{"formula": "2D layered perovskite Cs3Sb2I9", "xc": "r2SCAN+rVV10", "conduction-band effective mass [m_0]": 0.28}
{"formula": "AgCuI2", "sg": "Pccm", "xc": "r2SCAN", "conduction-band effective mass [m_0]": 0.25}
{"formula": "LiBa2CuH6", "sg": "P4/mmm", "xc": "r2SCAN", "conduction-band effective mass [m_0]": 0.55}
{"formula": "CaSnO3", "sg": "R3c", "xc": "r2SCAN", "conduction-band effective mass [m_0]": 0.40}